First-principles data

AlCp adsorbed on Al/Ru-terminated RuAl(110); rev-vdW-DF2 (remark: an adsorbate's ring lies on the surface, and has nearly left its metal); nearest surface Ru distance from adsorbate Al: 2.46 angstrom; shortest adsorbate-surface Al-Al bond length: 2.57 angstrom; nearest surface Ru distance from adsorbate C: 2.23 angstrom; d_Al–C of the adsorbed species: 2.08 angstrom; longest C-C bond length in the adsorbate: 1.53 angstrom
O-precovered Ru(0001) (9.8 O per nm²) with adsorbed Al(CH3)3, 1.02 nm² cell; rev-vdW-DF2 (remark: an adsorbed state may be short-lived); nearest surface Ru distance from adsorbate Al: 2.56 angstrom; nearest surface Ru distance from adsorbate C: 2.30 angstrom; maximum Al–C bond distance in the adsorbate: 2.13 angstrom